B2 thallium chloride by r²SCAN+rVV10 -> E_form -1.21 eV per atom [experimental value: formation enthalpy -205.2 kJ/mol (298 K)]